Computed values

At the HSE level, the Ti–vacancy complex (Ti_Zr–v_O) in m-ZrO2 (charge 0, spin 1, on the O site with 3 Zr at a mean 2.09 Å, about C1 symmetry, nucleus: Zr with 6 O at 2.04 to 2.16 Å, 4.14 Å from the atom with the most spin) (remark: not checked against measurements) shows a quadrupole coupling eQVzz/h of ⁹¹Zr of -65.1 MHz and a field-gradient asymmetry η of 0.37.